a constant relaxation time in r2SCAN with spin-orbit coupling run on hexagonal yttrium copper telluride (YCuTe₂) (P6₃mc, #186), temperature: 300, doping: 20 finished: Seebeck coefficient with 10²⁰ electrons per cm³ at 300 K from the bands alone = -179 μV/K, Seebeck coefficient with 10²⁰ holes per cm³ at 300 K from the bands alone = 75 μV/K
r2SCAN+rVV10 run on rhombohedral lutetium scandium tungsten nitride (LuScW₂N₆) (R3, #146) finished: calculated band gap = 1.79 eV
r2SCAN+rVV10 run on tetragonal lithium strontium bismuth iodide (LiSrBi₂I) (P4/nmm, #129) finished: density = 6.92 g/cm³, energy above competing phases = 17 meV/atom, cohesive energy = 3.00 eV/atom, states at Fermi level = 0.29 per eV per atom
HSE06 run on rhombohedral BST50 (BaSrTi₂O₆) (R3m, #160) finished: calculated band gap = 3.72 eV [observed: Ba0.5Sr0.5TiO3 (alloy, Pm-3m): optical gap 3.2 eV (film, spin-coated at 8000 rpm on Si(100), annealed 850 C, reflectance Tauc plot)]
r2SCAN+D4 run on rhombohedral GaSeCl₇ (R3m, #160) finished: field gradient Vzz at Cl = 36.43 10²¹ V/m², asymmetry η of the gradient at Cl = 0.01, quadrupole resonance frequency of ³⁵Cl = 35.98 MHz, quadrupole coupling of ³⁵Cl = 71.97 MHz
r2SCAN with spin-orbit coupling run on vacancy-ordered double perovskite cesium zirconium iodide finished: spin splitting at the valence edge in r2SCAN = 0.000 meV, Rashba coefficient of the valence edge in r2SCAN = 0.00 eV Å, spin splitting at the conduction edge in r2SCAN = 0.000 meV, Rashba coefficient of the conduction edge in r2SCAN = 0.00 eV Å, valley splitting of the valence edge in r2SCAN = 0.000 meV
HSE06, on the structure from r2SCAN+rVV10, of the electrons alone, at long wavelengths run on rhombohedral copper gold sulfide (CuAu₃S₂) (R3̄m, #166) finished: birefringence in HSE06 = 0.106, refractive index in HSE06 = 2.486
r2SCAN+rVV10 run on orthorhombic SnCaSiS₄ (Pnma, #62) finished: energy above competing phases = 41 meV/atom, cohesive energy = 4.42 eV/atom
r2SCAN, of the electrons alone, at long wavelengths run on orthorhombic silver tantalum vanadium oxide (Ag₂TaVO₆) (Pmc2₁, #26) finished: refractive index = 2.472, birefringence = 0.276
evGW0 run on trigonal Ti₄Cd₃S₈Cl₆ (P3̄, #147) finished: calculated band gap = 1.39 eV
r2SCAN+rVV10 run on tetragonal InPS₄ (I4̄, #82) finished: density = 3.16 g/cm³, energy above competing phases = 1 meV/atom, cohesive energy = 3.57 eV/atom [observed: density 3.177 g/cm³ (tetragonal, calculated from X-ray cell)]
r2SCAN run on hexagonal lithium platinum silicide (Li₂PtSi) (P6₃/mmc, #194) finished: share of sunlight that a flat surface absorbs = 33 %, plasmonic quality −ε1/ε2 at 633 nm = 1.39, reflectance at 633 nm = 55 %, transmittance of daylight through a film 10 nm thick = 52 %, contrast of the reflectance between polarisations at 633 nm = 74 points, mean ε2 of the transitions between bands from 800 to 2500 nm = 4.0